Simulation summary

BiSnAg₂Au₂ in I4mm, #107, (100) face, 8.3 Å thick layer; LDA; density of states N(E) averaged over approximately EF ± 0.2 eV: 0.417 states/eV per atom
Zn₃FeSc₄ in P4/mmm, #123; r2SCAN; density of states N(E) averaged over approximately EF ± 0.2 eV: 0.654 states/eV per atom; modulus of rigidity (Hill average): 49.39 GPa; E_VRH: 125.4 GPa; elastic stiffness c11: 143.1 GPa; elastic stiffness c12: 59.96 GPa; elastic stiffness c13: 72.94 GPa
NbW2Mo, (010) film, about 9 Å thick (on the ordered crystal's own axes), with Co for the outermost Mo; PBEsol (remark: doubtful); density of states N(E) averaged over approximately EF ± 0.2 eV: 1.057 states/eV per atom
Ni5Si in Pmmn, (010) surface, 10.9 Å film; WC; density of states N(E) averaged over approximately EF ± 0.2 eV: 1.256 states/eV per atom; spin polarisation of the electronic states near the Fermi level: -41.08 %; largest local magnetic moment (spin contribution): 0.311 μB
Nb3WMo2 in Cm, (010) surface, 4.8 Å film; optB88-vdW; density of states N(E) averaged over approximately EF ± 0.2 eV: 1.022 states/eV per atom
Cu₄NiPt₄, slab cut parallel to the (001) plane, ~7 Å thick, indexed on the ordered crystal's axes, outermost Cu replaced by Au; WC (remark: doubtful); density of states N(E) averaged over approximately EF ± 0.2 eV: 0.973 states/eV per atom
IrPdSi2 in P21/m, (010) surface, 10.5 Å film; HISS; density of states N(E) averaged over approximately EF ± 0.2 eV: 0.222 states/eV per atom
CoIr₂ in C2/m, #12, (100) face, 4.7 Å thick layer; r²SCAN+rVV10; density of states N(E) averaged over approximately EF ± 0.2 eV: 0.967 states/eV per atom; spin polarisation of the electronic states near the Fermi level: -20.32 %; largest local magnetic moment (spin contribution): 2.045 μB
AlGa₂Pd₄Ca in R-3m, #166, (10-10) face, 6.2 Å thick layer; AM05; density of states N(E) averaged over approximately EF ± 0.2 eV: 0.509 states/eV per atom
Nb₂YB₆ in P6/mmm, #191, (10-10) face, 14.1 Å thick layer; HISS; density of states N(E) averaged over approximately EF ± 0.2 eV: 0.160 states/eV per atom
Au4CuGa in Cmmm, (010) surface, 16.3 Å film; PBEsol; density of states N(E) averaged over approximately EF ± 0.2 eV: 0.276 states/eV per atom
Co₄CaAs₂ in P4₂/mnm, #136, (001) face, 9.0 Å thick layer; r2SCAN; density of states N(E) averaged over approximately EF ± 0.2 eV: 0.623 states/eV per atom; spin polarisation of the electronic states near the Fermi level: -36.93 %; largest local magnetic moment (spin contribution): 1.845 μB